First-principles data

tungsten molybdenum sulfide (WMo2S6), neutral vacant S site in a sheet, pure-element reservoirs, 36-atom supercell
functional: DFT (PBE)
remark: doubtful: it includes the strain energy of another functional's geometry
ΔE_f: 2.53 eV